Computed values

compound	symmetry	case	functional	remark	result
MnAuCs₂Br₆(100) slab	I4/mmm	11.6 Å slab	HSE	-	largest spin moment on one atom 4.106 μB
MoZnInF6	P312	-	LDA	-	largest spin moment on one atom 2.483 μB
SnMn₂F₆	P-31m	-	HSE03	-	largest spin moment on one atom 4.469 μB
WMoCr₄S₄Se₈	Cm	-	r2SCAN+rVV10	-	largest spin moment on one atom 2.497 μB
YbPdZn	-	(001) film, about 8 Å thick, with Ce for the outermost Yb	LDA+SOC	4f moments left out	largest spin moment on one atom 0.815 μB; largest orbital moment on one atom, in size 1.186 μB
NiS₆F₂	C2/m	sheet, 2 layers thick	r2SCAN+rVV10	not the ground state	largest spin moment on one atom 1.636 μB
orthorhombic copper germanate	-	-	optB86b-vdW	not the ground state	largest spin moment on one atom 0.621 μB
AgNaN₂O₄	Fdd2	Vac(O)× (3-fold site), calculated in a cell of 32 atoms	GGA-PBEsol	doubtful: two programs disagree under PBEsol	largest spin moment on one atom 0.651 μB